Calculated properties

Crystal	Symmetry	Case	Method	Remark	Computed electronic band gap [eV]	lab value
half-Heusler NaCdAs	-	-	LDA	-	0.0	-
Tl2PtCl4Br2	No. 139	-	r2SCAN+SOC	-	1.6	-
InAl2PSb2	No. 44	-	GW (G0W0 from HSE06)	-	1.8	-
Zr4TiC5(001) slab	No. 139	11.5 Å film	EV93	-	0.0	-
Cs2K2Zn4Sb3P	No. 8	-	r2SCAN	-	0.4	-
MnFeB2(010) slab	No. 38	5.8 Å film	HSE06	-	0.0	-
VNi2Al3(110) slab	No. 123	5.9 Å film	PBEsol	doubtful	0.0	-
RbAg2Cl3(010) slab	No. 71	8.2 Å film	HSE06	-	3.7	-
AuHS	No. 39	2D sheet, 1 layer	HSE12	-	3.2	-
Zr3NbPd2(110) slab	No. 123	9.5 Å film	r2SCAN+D3(BJ)	-	0.0	-
MgSnO2	No. 25	2D sheet, 2 layers	r2SCAN	-	1.8	-
Ag2GeTe3	Cc	(010) surface, 20.0 Å film	HSEsol+SOC	-	0.5	bulk Ag2GeTe3 (phase not stated): band gap = 0.25 eV (thermal gap, transport)